DFT results

Calculations on ZrPCl (space group P3m1, No. 156) (biaxially strained by +1.6% in the (0001) plane, cell otherwise fixed) with PBE+D3(BJ) yield an εs of 22.